First-principles data

| compound | case | theory | remark | electric quadrupole coupling constant C_Q of the O-17 nucleus [MHz] |
|---|---|---|---|---|
| amorphous InGaZnO4 of low density (4.75 g/cm³) | O atom (bonded to 2 In and 2 Zn; 3.29 Å from the defect) at interstitial H (charge -1; as a hydroxyl; nearest metals Ga at 2.4 Å, Zn at 2.5 Å, In at 2.5 Å, Zn at 3.0 Å and In at 3.0 Å) | HSE06 on r2SCAN geometries | such values missed their lab check; a learned potential made the glass; it may ionize in a larger cell; metals trap two of the electrons, and in HSE06 such forms are almost never as stable as charge +1 | 2.98 |